Q: What does r2SCAN give for Nb4Ni (Fmmm) (under 8 GPa pressure)?
A: The DOS within ~0.2 eV of EF is 0.917 states/eV per atom.

Task: estimate the PBEsol result for Lu2CuAl3 (P3m1) (same cell size and shape as Y2CuAl3).
Answer: DOS within ~0.2 eV of EF 0.392 states/eV per atom, orientationally averaged unscreened plasma frequency 3.209 eV, Drude ħω_p (ab-plane component) 3.756 eV, ρ0λ averaged over transport directions 24.44 10⁻¹⁶ Ω m², ρλ figure of merit for basal-plane transport 18.59 10⁻¹⁶ Ω m² and ρ0 × λ (∥ c) 65.95 10⁻¹⁶ Ω m²

Task: estimate the vdW-DF2 result for Rh5Cu (P4/mmm) (under 16 GPa pressure).
Answer: DOS within ~0.2 eV of EF 1.443 states/eV per atom

Task: estimate the HISS result for ScIrGa2 (Cmcm) (at 4.5 GPa).
Answer: DOS within ~0.2 eV of EF 0.428 states/eV per atom

Task: estimate the r2SCAN+D3(BJ) result for GeMo2SiSb2 (P-4m2).
Answer: DOS within ~0.2 eV of EF 0.665 states/eV per atom

Task: estimate the HSE06 result for L12 TiPd3.
Answer: DOS within ~0.2 eV of EF 0.304 states/eV per atom and avg. Fermi velocity vF 3.101 10⁵ m/s

Task: estimate the r2SCAN+rVV10 result for MgNb2Ni3 (P4/mmm).
Answer: DOS within ~0.2 eV of EF 0.680 states/eV per atom

Task: estimate the rVV10 result for PtNO2F6 (Cmmm) (under 3 GPa pressure).
Answer: DOS within ~0.2 eV of EF 0.638 states/eV per atom, degree of spin polarisation around EF -73.06 % and largest single-site spin moment (m_max) 0.397 μB

Q: What does PBEsol+SOC give for NiAg (R-3m)?
A: The DOS within ~0.2 eV of EF is 1.145 states/eV per atom, the largest single-site spin moment (m_max) is 0.550 μB and the magnitude of the largest atomic orbital magnetic moment is 0.056 μB.

Task: estimate the PBEsol result for Ni2Cd3 (P-3m1) (on the lattice of Pd2Cd3).
Answer: DOS within ~0.2 eV of EF 0.639 states/eV per atom

Q: What does HSE06 give for TiWPtAl3 (Amm2) (under uniaxial strain of -3% in the [010] direction)?
A: The DOS within ~0.2 eV of EF is 0.192 states/eV per atom, the strain energy per atom is 6.589 meV per atom and the stress along the uniaxial loading direction (positive for tension) is -4.810 GPa.

Task: estimate the PBEsol result for LaZnAuAg (R3m).
Answer: DOS within ~0.2 eV of EF 0.690 states/eV per atom, avg. Fermi velocity vF 4.615 10⁵ m/s, G_VRH 19.18 GPa, Young's modulus (Voigt–Reuss–Hill average) 53.18 GPa, elastic modulus C11 129.2 GPa and elastic modulus C12 73.97 GPa